crystal & symmetry & method & change of the gap with temperature near 300 K at a fixed lattice, with r2SCAN's phonons [meV/K] \\
\hline
LuCuO$_2$ & #166 & r²SCAN & -0.797 \\
Lu2Y2C3 & I213 & r²SCAN & -0.144 \\
Li$_2$CdSiSe$_4$ & #113 & r²SCAN & -0.913 \\
chalcopyrite copper aluminum disulfide & - & r²SCAN & -0.299 \\